Simulation summary

Al3RuTi2 (space group I-4m2, #119) | DFT (LDA) | density of states N(E) averaged over approximately E_F ± 0.4 eV: 0.548 states/eV per atom
Co3Nb2Ni (space group P63/mmc, #194) | WC | density of states N(E) averaged over approximately E_F ± 0.4 eV: 1.489 states/eV per atom
HfZrN2 (space group P-6m2), P-6m2 order with 50% unlike pairs | DFT (LDA) (remark: doubtful: the k-mesh, or the interpolation on it, may be too coarse) | density of states N(E) averaged over approximately E_F ± 0.4 eV: 0.256 states/eV per atom
Mo2Te8TiW (space group Pmm2, #25), +3% biaxial strain in the (010) plane, other dimensions held | DFT-PBE | density of states N(E) averaged over approximately E_F ± 0.4 eV: 0.396 states/eV per atom
Cu4BiAs3S4 (space group Pm), +1.6% biaxial strain in the (001) plane, other dimensions held | RPBE+D3 (remark: doubtful: the average over energy may be far from the value at the Fermi level itself, and can even change the other way) | density of states N(E) averaged over approximately E_F ± 0.4 eV: 0.122 states/eV per atom
Mo2ReTe8Ti (space group Pmm2, #25), +3.38% shear strain between [100] and [010] | rVV10 | density of states N(E) averaged over approximately E_F ± 0.4 eV: 0.604 states/eV per atom | E_strain: 1.701 meV per atom | τ: 0.503 GPa
NbTi3O8 (space group C2/m) | revPBE (remark: doubtful) | density of states N(E) averaged over approximately E_F ± 0.4 eV: 0.368 states/eV per atom
Si4TaV (space group P2, #3), +2% biaxial strain in the (100) plane | DFT-PBE | density of states N(E) averaged over approximately E_F ± 0.4 eV: 0.397 states/eV per atom
FeMo2 (space group P-3m1, #164), P-3m1 order with 42% unlike pairs | MS2 | density of states N(E) averaged over approximately E_F ± 0.4 eV: 0.786 states/eV per atom | spin polarization ratio near the Fermi energy: 13.07 % | max. atomic spin moment m_s: 2.318 μ_B | configurational energy relative to the ordered P-3m1 structure containing 67% unlike pairs: 23.04 meV per atom
Al2ClN (space group P3m1, #156) | optB88-vdW (remark: doubtful) | density of states N(E) averaged over approximately E_F ± 0.4 eV: 0.105 states/eV per atom
Co2NiSi2Ti (space group P21/c, #14) | DFT-PBEsol | density of states N(E) averaged over approximately E_F ± 0.4 eV: 0.749 states/eV per atom
C2N4Nb3W3 (space group Cm, #8), +2.25% biaxial strain in the (001) plane | r2SCAN+rVV10 | density of states N(E) averaged over approximately E_F ± 0.4 eV: 0.160 states/eV per atom